Within HSE06 hybrid DFT, orthorhombic Zr5C4N (010) (#71) (film thickness 9.3 Å) is found to have a density of states within about 0.2 eV of the Fermi level of 0.182 states/eV per atom.
Within rVV10, a neutral Se vacancy (site 1 of 3) in monoclinic In4Se3S (#6) (32-site supercell) is found to have a calculated widest gap near the Fermi level of 0.437 eV and a calculated gap between filled and empty levels of 0.437 eV.
A neutral Mg antisite on the Al site in rhombohedral MgLuAlO4 (#160) (28-atom cell, μi = μi(pure element)) was studied in SevenNet-0+D3(BJ) (machine-learned potential), where its formation energy equals 2.05 eV.
Within HSE06 hybrid DFT, As-site Se in triclinic Sr2SbSnAs (#2) (1/6 substitution) is found to have a substitution energy of -0.85 eV.
Within HISS, monoclinic La3Co3Ni3As5P (#3) (dopants far apart) is found to have a density of states within about 0.4 eV of the Fermi level of 0.329 states/eV per atom.
tetragonal Y3CuZn2 (101) (#123) (film thickness 6.6 Å) was studied in r2SCAN meta-GGA, where its mean distance to the nearest neighbour equals 2.827 Å, its distance between the film's outermost nuclei equals 6.164 Å and its shortest distance between two atoms equals 2.556 Å.
tetragonal Ti2IrCo2PtAl2 (#115) was studied in N12, where its volume equals 13.4 Å³ per atom.
Within HSEsol, monoclinic Sr2SiGeF2 (#8) (remark: doubtful: it includes the strain energy of another functional's geometry) is found to have an energy of mixing from SrGeF and SrSiF in the R-3m structure of 3.666 meV/atom.
Within MVS, the (010) surface of TaMoN (Cm) (5.9 Å film) (remark: doubtful: the cells may differ in a second way, such as a distortion that only some of them made, so their differences needn't come from the stated change) is found to have a work function of 3.04 eV.
Within DFT (PBEsol), orthorhombic Rh5In6 (#71) is found to have a bulk modulus of 150 GPa.
NbSe2 (P63/mmc) was studied in r2SCAN meta-GGA (remark: doubtful: the cell's symmetry or starting geometry may have kept it from a lower structure), where its density of states within about 0.4 eV of the Fermi level equals 0.609 states/eV per atom.
Sn-site Sb in trigonal TiSnPt2Se8 (#156) (1/4 substitution) was studied in r²SCAN+D3(BJ), where its density of states within about 0.4 eV of the Fermi level equals 0.231 states/eV per atom.
S-site P (site 2 of 2) in monoclinic sodium orthothioborate (Na3BS3) (#15) (1/12 substitution) was studied in DFT-LDA, where its net spin moment of the cell equals 1 μB and its largest spin moment on one atom equals 0.809 μB.
cubic Rb2CaNiF6 (#225) was studied in HSE06 hybrid DFT, where its calculated widest gap near the Fermi level equals 6.529 eV, its calculated gap between filled and empty levels equals 6.529 eV and its largest spin moment on one atom equals 1.809 μB.
Mg2Rh2Al (P4/mbm) was studied in SOGGA, where its density of states within about 0.4 eV of the Fermi level equals 0.283 states/eV per atom.
HfSc3Ge4Sb4 (I4mm) was studied in r2SCAN meta-GGA, where its volume equals 21.3 Å³ per atom.
tetragonal CaPb2SnTe4 (#123) was studied in PET-MAD-S 1.6 (machine-learned potential), where its volume equals 33.9 Å³ per atom.
A thin film exposing the (101) face of LaYAu4 (roughly 10 Å in thickness, outermost Au sites occupied by Cu) was studied in HSE06 hybrid DFT, where its density of states within about 0.2 eV of the Fermi level equals 0.517 states/eV per atom.
A neutral native Be interstitial in trigonal NaLiBe2As2 (#164) (54-site supercell) was studied in HSE06 hybrid DFT (remark: doubtful: the moment doesn't fit the electron count, so bands are partly filled on this k-mesh), where its calculated widest gap near the Fermi level equals 1.310 eV, its calculated gap between filled and empty levels equals 0.000 eV, its net spin moment of the cell equals 0.750 μB and its largest spin moment on one atom equals 0.153 μB.
Within DFT (PBEsol), tetragonal Pb2ClF5 (#107) is found to have a formation energy of -1.88 eV per atom.
Within r2SCAN meta-GGA, tetragonal Ta2V2Si4As3P (#107) is found to have a formation energy of -0.50 eV per atom.
A neutral Zn vacancy in La13Zn2 (P-1) (30-atom cell) was studied in r2SCAN meta-GGA, where its mean outward shift of the defect site's first shell of neighbours equals -0.099 Å and its largest shift of a host atom equals 0.414 Å.
Within r2SCAN meta-GGA, orthorhombic InAl4As3Sb2 (100) (#44) (film thickness 8.4 Å) is found to have an ionization energy of 5.07 eV.
monoclinic Zn4Al (#12) was studied in HSE06 hybrid DFT, where its density of states within about 0.4 eV of the Fermi level equals 0.259 states/eV per atom.
Ba-site Ca in hexagonal BaZnGa (#194) (1/8 substitution) was studied in r2SCAN meta-GGA, where its lattice constant a equals 4.387 Å, its lattice constant c equals 10.08 Å, its mean distance from the doped site to its 12 nearest neighbours equals 3.505 Å and its change in volume per atom equals -2.457 %.
Within PBEsol+DMFT, S substituting for Te (next to 1 Ag and 3 Mn) in NaAgMnTe2 (P3m1) (1 in 12) (remark: not the ground state) is found to have a largest lasting moment of a d shell in the paramagnet of 4.826 μB and a largest instantaneous moment of a d shell of 4.844 μB.
monoclinic Pt3Sn4 (001) (#12) (film thickness 16.2 Å) was studied in HSE12s, where its calculated band gap equals 0.00 eV.
BaAu2Sn (P63/mmc) was studied in HISS, where its density of states within about 0.4 eV of the Fermi level equals 0.350 states/eV per atom.
Within HISS, a neutral O vacancy (site 2 of 5) in monoclinic Sn3GeO5 (#4) (36-site supercell) is found to have a calculated widest gap near the Fermi level of 2.370 eV and a calculated gap between filled and empty levels of 2.370 eV.
Mn substituting for Au in Au2AgAlTe4 (I-42m) (1 in 8) was studied in HSE06 hybrid DFT, where its net spin moment of the cell equals 3.589 μB and its largest spin moment on one atom equals 4.538 μB.
monoclinic ZnCdHg2S3Se (#6) was studied in DFT (PBEsol), where its mean distance from Cd to its 4 nearest neighbours equals 2.527 Å and its mean distance from Zn to its 4 nearest neighbours equals 2.378 Å.
Within DFT (PBEsol), Sr6Rh2Ag (P-31m) is found to have a volume of 37.1 Å³ per atom.